First-principles data

Compound, System, Functional, Remark, Result
amorphous phase of In-Ga-Zn-O with 1:1:2 cation stoichiometry, "O atom (bonded to 1 In, 1 Ga and 2 Zn; 2.43 Å from the defect) at interstitial H (charge -1; as H on metal; nearest metals Ga at 1.7 Å, In at 1.9 Å, Zn at 2.8 Å, Zn at 2.9 Å and Zn at 3.2 Å)", LAK on r2SCAN geometries, such values missed their lab check; a learned potential made the glass; usually not the lowest form at this charge, ¹⁷O quadrupole coupling constant (C_Q) 2.51 MHz
"indium zinc oxide (amorphous, 1 In per 5 Zn)", "O atom (bonded to 3 Zn at 1.88 to 1.94 Å), quenched sample no. 6, free of defects", LAK on r2SCAN geometries, "such values missed their lab check; a learned potential made the glass; the sign means little, as η is near 1", ¹⁷O quadrupole coupling constant (C_Q) -2.54 MHz
amorphous In-Zn oxide (In:Zn = 5:1), "O atom (bonded to 3 In; to 4 In without the defect; 3.65 Å from the defect) at interstitial H (charge -1; as a hydroxyl; nearest metals In at 2.7 Å, In at 2.7 Å, In at 2.9 Å, In at 3.3 Å and In at 3.3 Å)", r²SCAN, "such values missed their lab check; a learned potential made the glass; metals trap two of the electrons, and in HSE06 such forms are almost never as stable as charge +1; includes a lasting rearrangement of the glass", ¹⁷O quadrupole coupling constant (C_Q) 6.15 MHz; η (EFG) 0.46
amorphous Ga-Zn oxide (Ga:Zn = 5:1), "O atom (bonded to 3 Ga at 1.84 to 1.93 Å), defect-free, quenched sample 8", LAK on r2SCAN geometries, such values missed their lab check; a learned potential made the glass, ¹⁷O quadrupole coupling constant (C_Q) 4.42 MHz